{"compound": "Co2Rh", "space_group": "P63/mmc", "method": "DFT-r2SCAN", "total magnetic moment per atom [μB/atom]": 1.62}
{"compound": "WSi", "space_group": "Pnma", "method": "DFT-r2SCAN", "total magnetic moment per atom [μB/atom]": 0.00}
{"compound": "Sr2RuO5", "space_group": "Pnma", "method": "DFT-r2SCAN", "total magnetic moment per atom [μB/atom]": 0.00}
{"compound": "Cu2AgIn3", "space_group": "R-3m", "method": "DFT-r2SCAN", "total magnetic moment per atom [μB/atom]": 0.00}
{"compound": "AlW3N5", "space_group": "Pmn2_1", "method": "DFT-r2SCAN", "total magnetic moment per atom [μB/atom]": 0.00}
{"compound": "Zn3NiS5", "space_group": "Cm", "method": "r2SCAN+rVV10", "total magnetic moment per atom [μB/atom]": 0.00}
{"compound": "TlCuSiTe3", "space_group": "P222_1", "method": "r2SCAN+rVV10", "total magnetic moment per atom [μB/atom]": 0.00}
{"compound": "HfMo3O6", "space_group": "P2/m", "method": "DFT-r2SCAN", "remark": "the magnetic order is undecided", "total magnetic moment per atom [μB/atom]": 0.02}
{"compound": "Ti2VAl", "space_group": "P4/mmm", "method": "DFT-r2SCAN", "total magnetic moment per atom [μB/atom]": 0.49}
{"compound": "AcBiOF4", "space_group": "P3m1", "method": "DFT-r2SCAN", "total magnetic moment per atom [μB/atom]": 0.00}
{"compound": "NiScAlS4", "space_group": "P2/c", "method": "r2SCAN+rVV10", "total magnetic moment per atom [μB/atom]": 0.00}
{"compound": "Mg2WSe5", "space_group": "P2", "method": "r2SCAN+rVV10", "total magnetic moment per atom [μB/atom]": 0.00}
{"compound": "Cs3Mn3GaAsF9", "space_group": "C222", "method": "DFT-r2SCAN", "total magnetic moment per atom [μB/atom]": 0.00}
{"compound": "Bi2ZnFeTe5", "space_group": "C2/m", "method": "r2SCAN+rVV10", "total magnetic moment per atom [μB/atom]": 0.00}
{"compound": "Ru3P4", "space_group": "C2/c", "method": "r2SCAN+rVV10", "total magnetic moment per atom [μB/atom]": 0.00}
{"compound": "CaVN2", "space_group": "R-3m", "method": "DFT-PBEsol", "remark": "the magnetic order is undecided", "total magnetic moment per atom [μB/atom]": 0.00}